Formula  Space group  Theory  Remark  Energy relative to the I-42d structure [meV/atom]
CdI2-type silicon disulfide  -  DFT (LDA)  -  1.68
AGSe  P-4m2  DFT-PBEsol  -  32.37
silver aluminium sulfide  R3m  MS2  doubtful: it includes the strain energy of another functional's geometry  59.49
silver aluminium selenide  P-4m2  WC  doubtful: it includes the strain energy of another functional's geometry  35.01
CuInS2  R3m  PET-OMat-S+D3(BJ) (machine-learned potential)  -  57.53